At the rev-vdW-DF2 level, outward diffusion of Si at the N-terminated ε-TaN(101̄1) surface (1.2 Si atoms/nm², from its most stable site 2.15 to 4.3 Å deep to that on the surface) (remark: not checked against measurements; a host atom moved far off its site; metastable, as a structure with a displaced host atom lies over 1 eV lower; the saddle leads to a state with a displaced host atom; not the effective barrier, as the route passes a lower minimum that would trap the atom) shows a transition-state energy relative to the initial state, excluding zero-point energy of 0.74 eV.

At the rev-vdW-DF2 level, outward diffusion of O at the W(110) surface (the most weakly bound atom of an adsorbed layer of 10.5 O atoms/nm² (6 per cell), with the others left on the surface, from its most stable site up to 2.15 Å deep to that on the surface) (remark: not checked against measurements; the saddle leads to a state with another adatom moved; not the effective barrier, as the route passes a lower minimum that would trap the atom) shows a transition-state energy relative to the initial state, excluding zero-point energy of 0.05 eV.

At the rev-vdW-DF2 level, F out-diffusion at the Co/Si-terminated CoSi(100) surface (the most weakly bound atom of an adsorbed layer of 5.1 F atoms/nm² (4 per cell), with the others left on the surface, from its most stable site 2.15 to 4.3 Å deep to that up to 2.15 Å deep) (remark: not checked against measurements; metastable, as a structure with a displaced host atom lies lower; the saddle leads to a state with a displaced host atom; not the effective barrier, as the route passes a lower minimum that would trap the atom) shows a transition-state energy relative to the initial state, excluding zero-point energy of 0.52 eV.

At the r2SCAN+rVV10 on rescaled rev-vdW-DF2 geometries level, outward diffusion of O at the Al-terminated γ-TiAl(110) surface (indices of the four-atom cell, the most weakly bound atom of an adsorbed layer of 4.4 O atoms/nm² (3 per cell), with the others left on the surface, from its most stable site 2.15 to 5 Å deep to that up to 2.15 Å deep) (remark: not checked against measurements; the slab may have a lower magnetic state; the shallow and deep sites lie at nearly one depth; not the effective barrier, as the route passes a lower minimum that would trap the atom) shows a transition-state energy relative to the initial state, excluding zero-point energy of 0.97 eV.

According to RPBE on rescaled rev-vdW-DF2 geometries, subsurface Si migration toward the (100) surface of Cu (1.7 Si atoms/nm², from its most stable site 2.15 to 4.3 Å deep to that on the surface) (remark: not checked against measurements; metastable, as a structure with a displaced host atom lies over 1 eV lower; a whole plane shifted sideways, so it may depend on the slab's size; the saddle leads to a state with a displaced host atom; not the effective barrier, as the route passes a lower minimum that would trap the atom) has a transition-state energy relative to the initial state, excluding zero-point energy of 0.06 eV.

According to RPBE on rescaled rev-vdW-DF2 geometries, O migration (outward) at IrSi(011) (Si termination) (axes b < a < c, the most weakly bound atom of an adsorbed layer of 5.1 O atoms/nm² (4 per cell), with the others left on the surface, from its most stable site up to 2.15 Å deep to that on the surface) (remark: not checked against measurements; the layer reconstructs the surface, and other reconstructions may be lower; a whole plane shifted sideways, so it may depend on the slab's size; metastable, as a structure with another adatom moved lies lower; the saddle leads to a state with another adatom moved; not the effective barrier, as the route passes a lower minimum that would trap the atom) has a transition-state energy relative to the initial state, excluding zero-point energy of 0.15 eV.

According to BEEF-vdW on rescaled rev-vdW-DF2 geometries, outward diffusion of O at the Ir(111) surface (the most weakly bound atom of an adsorbed layer of 5.2 O atoms/nm² (3 per cell), with the others left on the surface, from its most stable site 2.15 to 4.3 Å deep to that up to 2.15 Å deep) (remark: not checked against measurements; not the effective barrier, as the route passes a lower minimum that would trap the atom) has a transition-state energy relative to the initial state, excluding zero-point energy of 1.74 eV.

At the BEEF-vdW on rescaled rev-vdW-DF2 geometries level, N out-diffusion at the Al/Rh-terminated RhAl(110) surface (the most weakly bound atom of an adsorbed layer of 5.3 N atoms/nm² (4 per cell), with the others left on the surface, from its most stable site up to 2.15 Å deep to that on the surface) (remark: not checked against measurements; the highest saddle may be that of a move along the surface; not the effective barrier, as the route passes a lower minimum that would trap the atom) shows a transition-state energy relative to the initial state, excluding zero-point energy of 0.42 eV.